Task: estimate the r²SCAN result for fcc Ir(110) with a thin Al2O3 capping layer generated by melt-quench (layer atom density 52 per nm², sample mean (N = 2), simulation cell area 125 Å²) (remark: not checked against measurements; a learned potential made the layer).
Answer: share of surface-reflected electrons that conserve k∥ 0.59 and fraction of electrons undergoing interband reflection 0.36

Q: What does TASK on r²SCAN geometries give for C-substituted Si3Ge (P-4m2, 4.17% of the Si sublattice, dopant concentration 1.5×10²¹ cm⁻³) (ordered alloy, periodic array of neutral dopants, site beside 4 Si, at the undoped r2SCAN lattice, site symmetry -42m, no spin-orbit coupling) (remark: the same calculation in HSE06 missed its lab check; another form is close in energy, and other methods may prefer it)?
A: The computed doping-induced change in the separation of the host-like conduction and valence band edges is -0.044 eV.

Task: estimate the DD-PBE0 on HSE06 geometries result for a C-on-O substitution adjacent to a N-on-O substitution in monoclinic HfO2 (charge +2, spin 1/2, on the O site with 3 Hf at a mean 2.08 Å and the O site with 3 Hf at a mean 2.08 Å, about C1 symmetry, nucleus: Hf with 5 O at 2.05 to 2.15 Å, 1 N at 2.25 Å and 1 C at 2.27 Å, 2.27 Å from the atom with the most spin).
Answer: N↑ − N↓ in the atom's Voronoi cell 0.145 electrons

Task: estimate the a mean-field microkinetic model on r²SCAN+rVV10//rev-vdW-DF2 (worse than guessing on published processes) result for thermal ALD of TiAl on Al-terminated γ-TiAl(110) from Ti(N(CH3)2)2Cl2, then AlH(CH3)2 (doses: 10 Pa for 2 s then 100 Pa for 10 s, with 5 s purges) (remark: this model missed its lab check; growth from the precursor alone may be false; the model has no sink for the precursor's carbon, so any that stays limits growth; some by-products' volatility is assumed; saturation is unsure, as dense layers rebuild the surface; the slab's lower magnetic state isn't used; no growth of TiAl, with solid TiN favoured; that may be false, as this functional puts deposition too far uphill).
Answer: net areal density of Al atoms added per cycle at 100 °C 0.00 atoms/nm² and net areal density of Ti atoms added per cycle at 100 °C 0.00 atoms/nm²

Q: What does ωB97M-V//PBE0-D3(BJ) give for the gas-phase reaction SnMeF3 → SnMeF2 + F?
A: The bond strength as the dissociation enthalpy at T = 298 K is 475.8 kJ mol⁻¹, the Gibbs free energy change of the reaction at 298 K and 1 bar is 432 kJ mol⁻¹, the Gibbs free energy change of the reaction at 500 K and 1 bar is 401 kJ mol⁻¹ and the Gibbs free energy change of the reaction at 700 K and 1 bar is 371 kJ mol⁻¹.

Task: estimate the LAK on r²SCAN geometries result for an O atom (bonded to 2 In, 1 Ga and 1 Zn at 1.91 to 2.25 Å) in low-density amorphous InGaZnO4 (5.24 g/cm³) (pristine, quenched model 6) (remark: such values missed their lab check; a learned potential made the glass).
Answer: NQCC C_Q for ¹⁷O 2.25 MHz

Task: estimate the LDA on r²SCAN+rVV10 geometries result for V_O at a (100) 180° domain wall in tetragonal PbTiO3 (a and b constrained to SrTiO3 substrate values, total defect charge q = +2, defect at x, y, z = (0.5, 0.5, 0) in the non-polar parent phase cell, one per 65 Å² of wall area) (remark: not checked against measurements; the defect partly reverses its neighbours; uncorrected for its images' field, which can attract the wall).
Answer: trapping energy of the defect at the domain wall, positive if attractive 0.252 eV and energy difference between the two domains (absolute value) 0.001 eV

Q: What does GGA-PBEsol give for the fcc Ag Σ51(117)[1-10] STGB (remark: not checked against measurements; the cut leaves faces that lie above the crystal's plain ones)?
A: The work of separation of the interface is 1.97 J/m².

Task: estimate the RPBE on r²SCAN+rVV10 geometries result for one K atom on free-standing monolayer 1H-WSe2 with one W vacancy (remark: not checked against measurements).
Answer: energy barrier for penetration through the sheet from above, measured from the landing site 2.93 eV and ΔE‡ for upward passage through the sheet, relative to the landing site on the lower face 2.93 eV

Task: estimate the ωB97X-D3(BJ) result for gaseous GeF4(PH3)⁻ (doublet, in loosely held pieces, anion of: tetrafluoro(phosphine)germanium).
Answer: vibrational zero-point energy 0.914 eV

Q: What does DFT-LDA give for polar orthorhombic (Pca21) ZrO2 with Si on 6.25% of the cation sites ((111) film at -1% biaxial strain, one quasi-random Zr30Si2O64 cell, single domain, axis 1 the long one and 3 along the polarization as counted from fluorite) (remark: not checked against measurements)?
A: The elastic constant C11 is 358 GPa, the elastic constant C22 is 383 GPa, the elastic constant C33 is 375 GPa, the elastic constant C23 is 141 GPa, the elastic constant C13 is 130 GPa and the elastic constant C12 is 157 GPa.

Q: What does r²SCAN with HSE06 band edges + a polaron self-interaction correction give for Y on Zr's site in ZrO2 (Pca21) (in the growth that favours it most, with chemical potentials relative to the elements of -8.41 eV for Y and -8.99 eV for Zr) (remark: not checked against measurements)?
A: The formation energy E_f of the defect with charge 0 for a Fermi level at the top of the valence band is 2.00 eV.